DFT results

## BN, (110)-oriented film, roughly 8 angstroms thick
DFT-r2SCAN results
conduction band minimum below the vacuum level: 3.8 eV

## ordered Cd$_{0.5}$Zn$_{0.5}$S$_{0.75}$Te$_{0.25}$ in P3m1, (11-20) slab, 4.0 Å thick
DFT-r2SCAN results
conduction band minimum below the vacuum level: 3.2 eV

## 1T-PtS$_2$, two-dimensional crystal, 3L
HSE06@PBE results
conduction band minimum below the vacuum level: 4.8 eV

## SiGe in R-3m, (0001) surface, 19.2 Å film, hydrogen-capped
DFT-PBEsol results
conduction band minimum below the vacuum level: 3.8 eV

## Bi3SbSeTe5 in Pm, sheet, 1 layer
PBE+D3 results
remark: doubtful
conduction band minimum below the vacuum level: 3.6 eV

## CdO in F-43m, (110) surface, 7.3 Å film
PBE+D3 results
conduction band minimum below the vacuum level: 4.8 eV

## LiH in Fm-3m, (110) surface, 9.9 Å film
DFT-PBEsol results
conduction band minimum below the vacuum level: 1.4 eV

## H$_2$CdO$_2$ in P-3m1, two-dimensional crystal, thickness 1 layer
r2SCAN+D3(BJ) results
conduction band minimum below the vacuum level: 1.8 eV

## orthorhombic SiP2 in Pbam, sheet, 1 layer
HSE06@PBE results
conduction band minimum below the vacuum level: 3.8 eV

## rutile TiO$_2$, (100) slab, 6.9 Å thick
rSCAN results
conduction band minimum below the vacuum level: 5.7 eV
experiment: TiO2 (rutile, P42/mnm): electron affinity 4 eV (single crystal, vacuum-reduced n-type, derived using Au work function 4.9 eV, Au Schottky barrier height)

## NaCl-type BaS, (110) slab, 6.7 Å thick
DFT-PBE results
conduction band minimum below the vacuum level: 2.2 eV
experiment: BaS (cubic, Fm-3m): electron affinity 0.84 eV (800 K)

## GeBiSbSe$_4$ in R3m, two-dimensional crystal, thickness 1 layer
rev-vdW-DF2 results
remark: doubtful
conduction band minimum below the vacuum level: 5.9 eV

## Sb2SeTe2, sheet
DFT-PBE results
remark: doubtful
conduction band minimum below the vacuum level: 4.3 eV

## Al$_2$NP in R3m, (11-20) slab, 8.6 Å thick
PW91 results
conduction band minimum below the vacuum level: 4.1 eV

## In5PAs4 in I-4, (100) surface, 4.8 Å film
DFT-PBEsol results
conduction band minimum below the vacuum level: 4.3 eV

## InCl, (001) film, about 9 Å thick
DFT-HSE06 results
conduction band minimum below the vacuum level: 3.1 eV

## TiPBr in P3m1, two-dimensional crystal, 2L
DFT-HSE06 results
remark: doubtful
conduction band minimum below the vacuum level: 3.8 eV

## PbBr$_2$ in P-3m1, two-dimensional crystal, 3L
DFT-r2SCAN results
conduction band minimum below the vacuum level: 4.2 eV

## Al5GaN6 in P31m, (10-10) surface, 9.4 Å film
DFT-PBEsol results
conduction band minimum below the vacuum level: 3.1 eV

## ordered Mg$_{0.5}$Zn$_{0.5}$S$_{0.25}$Te$_{0.75}$ in Cm, (010) slab, 6.4 Å thick
DFT-PBEsol results
conduction band minimum below the vacuum level: 3.6 eV

## stishovite (SiO$_2$), (110) slab, 12.0 Å thick
PBE+D3 results
conduction band minimum below the vacuum level: 4.2 eV
experiment: SiO2 (amorphous): electron affinity 0.9 eV (298 K)

## ordered Mg$_{0.5}$Cd$_{0.5}$Se$_{0.75}$Te$_{0.25}$ in P3m1, (11-20) slab, 8.8 Å thick
RPBE results
conduction band minimum below the vacuum level: 3.7 eV

## Janus SnSSe in P3m1, sheet, 1 layer
r2SCAN+rVV10 results
remark: doubtful
conduction band minimum below the vacuum level: 5.4 eV

## Cs$_2$Te in Pnma, (010) slab, 8.6 Å thick
DFT-PBEsol results
conduction band minimum below the vacuum level: 1.7 eV
experiment: Cs2Te (Pnma): electron affinity 0.2 eV

## Na$_2$PtH$_6$ in Fm-3m, (110) slab, 10.2 Å thick
DFT-r2SCAN results
conduction band minimum below the vacuum level: 2.4 eV

## AlBN2 in P3m1, (11-20) surface, 5.7 Å film
DFT-PBE results
conduction band minimum below the vacuum level: 2.7 eV

## 4H-SnS2 in P63mc, sheet, 1 layer
DFT-r2SCAN results
conduction band minimum below the vacuum level: 5.2 eV
experiment: SnS2 (P-3m1): electron affinity 4.16 eV (single crystal, 300 K, slight surface contamination, possible band bending, XPS and IPES)

## MgCoO2 in Pmn21, (100) surface, 9.8 Å film
PBE+U results
remark: not the ground state
conduction band minimum below the vacuum level: 3.1 eV

## Sb$_2$S$_3$ in Pnma, two-dimensional crystal, thickness 1 layer
PBE+D3(BJ) results
conduction band minimum below the vacuum level: 4.2 eV

## hexagonal RbPb2AsBr2 in P-6m2, (11-20) slab, 4.3 Å film
DFT-PBEsol results
conduction band minimum below the vacuum level: 3.0 eV

## MgPbO2 in P4mm, sheet, 1 layer
r2SCAN+rVV10 results
remark: doubtful
conduction band minimum below the vacuum level: 1.6 eV

## MnSb2F12, sheet
DFT-r2SCAN results
conduction band minimum below the vacuum level: 5.6 eV